Simulation summary

| formula | symmetry | system | functional | remark | CBM depth below vacuum [eV] |
|---|---|---|---|---|---|
| MoSe2 | - | sheet | WC | - | 3.94 |
| sodium manganese chloride Na₂MnCl₄ | Pbam | (010) slab, 18.1 Å thick film | DFT (PBE) | - | 3.42 |
| rubidium potassium chloride RbKCl₂ | R3̄m | (112̄0) slab, 11.3 Å thick film | PBE0@PBE | - | 0.83 |
| Ge₄S₂SeTe | Pm | sheet, 2-layer stack | rev-vdW-DF2 | doubtful | 3.89 |
| gallium aluminum phosphide GaAlP₂ | Pmc2₁ | (010) slab, 6.7 Å thick film | PBE+D3 | - | 3.84 |
| Al₄PAs₃ | Cm | (010) slab, 6.0 Å thick film | DFT (r2SCAN) | - | 4.36 |
| cadmium zinc telluride CdZnTe₂ | R3m | (112̄0) slab, 6.6 Å thick film | HSE06@PBE | - | 3.42 |
| GeBiSbTe₄ | R3m | sheet, 1 monolayer | hybrid DFT (HSE06) | doubtful | 4.84 |